Compound & Space group & System & Method & Atomic volume [Å3/atom] \\
\hline
AgCu$_3$Ni$_2$Sn$_2$ & Amm2 & at 12 GPa & MACE-MPA-0 (machine-learned potential) & 13.5 \\